Computed values

Compound  System  Theory  Chromium–chlorine Wiberg bond order (WBO)  Lowest Cr–H2O bond order (Wiberg)  max. WBI(Cr–OH2)
water-solvated [CrCl2(H2O)3] complex  square pyramidal, quintet  ωB97M-V/SMD//B3LYP-D4 with no outer waters  0.42  0.11  0.26